Calculated properties

GeSiO₄(100) surface [C2/m], 13.1 Å thick film
functional: r²SCAN
ionization potential (IP): 6.6 eV

AgCuI2 [P21/m], sheet, 1 layer
functional: PBE+D3(BJ)
ionization potential (IP): 5.0 eV